With r²SCAN+rVV10, we obtain for the reaction O-HfCl3* + OH → O-HfCl2(OH)* + Cl (ligand's substitution by a radical; following O-H* + HfCl4 → O-HfCl3* + HCl; the grafted Hf is bonded to one O and one OH of the surface) on alpha-cristobalite SiO2 (101) surface, single silanol coverage 4.9 /nm² (1.63 nm² cell) (remark: an electron probably moves on adsorption; the surface has already gained unpaired spins) a zero-point correction to the adsorption energy before reaction of 0.09 eV. Calculations on the reaction B(CH3)3(g) → B(CH3)2* + CH3* (dissociative adsorption; B(CH3)2 goes to the C atom and CH3 to the Si atom) at an atom of a step's edge and a top atom bonded to it (bare Si and bare C) on stepped (000-1) surface of 4H-SiC (bilayer step height), all other surface sites capped by H (2.62 nm² cell) with r²SCAN+rVV10 yield a zero-point correction to the adsorption energy before reaction of 0.02 eV and a zero-point correction to the reaction energy (from the separated reactants to the product) of 0.04 eV. Calculations on the reaction Si-H* + Mo(NtBu)2(NMe2)2 → Si-Mo(NtBu)2(NMe2)* + HNMe2 (ligand exchange on a hydrogen-ended surface) on Si(100) (2×1) surface with two H per dimer, one on each dimer atom (1.18 nm² cell) with r²SCAN+rVV10 yield a zero-point correction to the adsorption energy before reaction of 0.01 eV and a zero-point correction to the reaction energy (from the separated reactants to the separated products) of 0.09 eV. Calculations on the reaction N-MoCl4* + N2H4 → N-MoCl3(NHNH2)* + HCl (co-reactant's ligand exchange; following N-H* + MoCl5 → N-MoCl4* + HCl; the grafted Mo is bonded to one N of the surface; one surface proton has also moved) on β-Si3N4(0001) bearing 6.0 NH2 groups and 6.0 NH groups per nm² (1.50 nm² cell) with r²SCAN+rVV10 yield a zero-point correction to the adsorption energy before reaction of 0.09 eV and a zero-point correction to the reaction energy (from the separated reactants to the separated products) of -0.11 eV. Calculations on the reaction Hf(NEtMe)4 → Hf(NEtMe)3* + NEtMe* (dissociative adsorption) on uncovered monoclinic ZrO2(-111) (1.33 nm² cell) with r²SCAN+rVV10 (remark: a more strongly bound state lies off this path) yield a zero-point correction to the adsorption energy before reaction of -0.01 eV. Calculations on the reaction O-H* + Mo(NtBu)2(NMe2)2 → O-Mo(NtBu)2(NMe2)* + HNMe2 (first ligand exchange) on hydroxylated monoclinic HfO2(-111) surface with terminal and bridging OH densities of 2.3 and 2.3 nm⁻², respectively (1.31 nm² cell) with r²SCAN+rVV10 yield a zero-point correction to the adsorption energy before reaction of 0.08 eV and a zero-point correction to the reaction energy (from the separated reactants to the separated products) of 0.02 eV. With r²SCAN+rVV10, we obtain for the reaction SiH2Cl2(g) → SiH2Cl* + Cl* (dissociative adsorption; the two halves go to facing atoms of two dimer rows) at whichever two nearby dimer atoms give the lowest path (bare Ge and bare Ge) on bare Si(001)-2×1 slab with Ge substituted for all Si in the three topmost layers (2.36 nm² cell) a zero-point correction to the adsorption energy before reaction of 0.01 eV and a zero-point correction to the reaction energy (from the separated reactants to the product) of 0.01 eV. With r²SCAN+rVV10, we obtain for the ligand transfer O* + NbF5 → O-NbF4* + F*, which hands F to a top Mg atom (originally bonded to 5 O) on MgO (100) surface, no adsorbates (1.41 nm² cell) a zero-point correction to the adsorption energy before reaction of 0.03 eV and a zero-point correction to the reaction energy (from the separated reactants to the product) of 0.03 eV. Calculations on the etch step *TiCl + HCl(g) → *TiCl-Cl + H (on 1 O) (HCl splitting its H-Cl bond) on rutile TiO2(110) after chlorination to a terminal Cl density of 2.6/nm² and a bridging Cl density of 2.6/nm² (1.15 nm² cell) with r²SCAN+rVV10 (remark: includes the strain of a crowded layer; sensitive to the slab's thickness) yield a zero-point correction to the adsorption energy before reaction of 0.03 eV.